With r²SCAN, we obtain for an ordered alloy formed by replacing 1 out of every 16 W atoms with Pt in W (No. 229) (neutral W15Pt supercell, space group Pm-3m, uniaxial tension along [100], transverse stresses relaxed) a relative change in volume ΔV/V0 under 1% tensile strain of 0.4 %, a relative change in volume ΔV/V0 under 2.5% tensile strain of 0.9 %, a relative change in volume ΔV/V0 under 5% tensile strain of 1.8 %, a relative change in volume ΔV/V0 under 7.5% tensile strain of 2.6 %, a relative change in volume ΔV/V0 under 10% tensile strain of 3.2 % and a relative change in volume ΔV/V0 under 12.5% tensile strain of 3.5 %. With RPBE on rescaled r2SCAN geometries, we obtain for the H_i–H_i defect pair in Al (No. 225) (108-site supercell, H–H distance 4.00 Å, no shared host neighbors, each H coordinated by 4 Al) (remark: not checked against measurements) a pair binding energy (positive when binding is favorable) of -0.004 eV. Calculations on the band of the N-C stretch of CH3 bonded to N (mixed with the C-C stretch of CH3 bonded to C; the lower in wavenumber of 2 such; 3 modes per cell) at the reacting site after the step Ge-H* + Hf(NEtMe)4 → Ge-Hf(NEtMe)3* + HNEtMe on hydrogen-terminated germanium (100)-(2×1) with one hydrogen atom at each end of every dimer (1.3 nm² surface cell) with PBEsol (remark: not checked against measurements; the product may have lower forms; rough, from few k-points) yield an IR band intensity per simulation cell (sum over both field directions parallel to the surface) of 130 km/mol. Calculations on Au on Sn's site in rutile SnO2 (P42/mnm) (in its lowest form at each charge) with DD-r2SCAN (remark: not checked against measurements) yield a relaxation volume in charge state 0 of -0.4 Å³. With r²SCAN, we obtain for rhodium substituting for molybdenum in MoP (No. 187) (Δμi ≤ 0 and vacancy E_f ≥ 0 as the only bounds on the rich limits, no limits from other compounds) (remark: not checked against measurements) a dissolution energy of Rh from bulk Rh (Mo-rich) of 1.12 eV and a dissolution energy of Rh from bulk Rh (P-rich) of -0.29 eV. Calculations on Sb replacing Si at a Si dangling bond with two C and one N back bonds near the 4H-SiC(11-20)/nitrided SiO2 interface (0.7 Å into the 4H-SiC from interface 1) with HSE06 (remark: one site in one model; this method missed its lab check) yield an isotropic part of the 121Sb hyperfine tensor at the atom with the largest spin, charge state -1 of -95.0 MHz. Calculations on H diffusion along the (21-31) twin boundary in hcp Ru with RPBE (remark: the same calculation in r2SCAN missed its lab check) yield an energy of H in the substitutional position above its ground-state configuration there of 1.23 eV and an energy of the H interstitial relative to the lowest-energy H configuration there of 0.00 eV. With rev-vdW-DF2 with HSE06 band edges, we obtain for the molybdenum interstitial in Al2SbAs (No. 115) (atomically ordered alloy, each species in equilibrium with its pure elemental phase) (remark: a lower state may be missing; not checked against measurements) a formation energy (EF = Eg/2) of 2.48 eV and a preferred defect charge q with the electron chemical potential at mid-gap of 1 e. Calculations on Zr on Hf's site next to interstitial Cu in monoclinic HfO2 (P21/c) (charge 0, spin 1/2, about C1 symmetry, nucleus: O with 1 Cu at 1.95 Å and 3 Hf at 2.11 to 2.17 Å, 4.03 Å from the atom with the most spin) with PBEsol on HSE06 geometries (remark: this charge is never the stable one) yield a ¹⁷O Fermi contact term of -22.1 MHz, an electron–nuclear dipolar coupling constant T for ¹⁷O (A∥ = A_iso + 2T) of -9.59 MHz, a CQ(¹⁷O) of -2.29 MHz and a N↑ − N↓ in the atom's Voronoi cell of 0.061 electrons. Calculations on a defect pair of carbon substituting for phosphorus and carbon substituting for phosphorus in zincblende InP (charge +2, atom: In with 1 C at 2.32 Å, 2 P at 2.62 Å and 1 In at 3.05 Å, 1.9 Å from the defect) with r2SCAN ΔSCF (remark: such values missed their lab check, which had only other elements; one k-point can split like atoms by about 0.3 eV) yield an In 3d core-level binding energy shift from the defect-free crystal of 0.56 eV, an In 3d initial-state CLS vs. defect-free bulk of 0.64 eV and a core-hole screening component of the indium 3d XPS chemical shift vs. the defect-free crystal of -0.08 eV. Calculations on Re on Nb's site at the 1/2⟨111⟩ screw dislocation in Nb (Im-3m) (Burgers vector 1/2⟨111⟩, line along ⟨111⟩, one defect per 8.5 Å of line) with PBEsol yield a bulk value of the shortest Re bond length of 2.78 angstrom and a Löwdin charge of Re in the bulk of 0.16 e. Calculations on Si-N hydrolysis at SiF2-NH in the silicon nitride model ring SiF2NH(SiH2NH)3 (aq) (+3 explicit H2O, pure H2O, associative) with ωB97M-V/SMD//B3LYP-D4 (remark: this method missed its lab check) yield a ΔG of the reactant complex vs. separated reactants (25 °C) of 24.2 kJ mol⁻¹, a first transition-state free energy referenced to the reactants at infinite separation (silicon–oxygen bond formation, 25 °C) of 38.8 kJ mol⁻¹, a free-energy difference at 25 °C (first intermediate, an adduct, minus separated reactants) of 21.7 kJ mol⁻¹, a G(TS2) − G(separated reactants) for H transfer at 25 °C of 37.8 kJ mol⁻¹, a relative free energy at 25 °C of the adduct formed as the second intermediate, with the sum of the isolated reactants set to zero of 17.5 kJ mol⁻¹ and a Gibbs free energy of TS3 (H transfer) relative to the separated reactants at 25 °C of 30.4 kJ mol⁻¹.